Computed values

Crystal  Space group  System  Method  Remark  Bond length F-Ge (at the defect, 64-site cell, one k-point) [Å]
diamond-cubic Ge  Fd-3m  In on Ge's site next to interstitial F, at the measured lattice, charge 0, C1 but nearly Cs symmetry  RPBE  the cell may be too small  1.897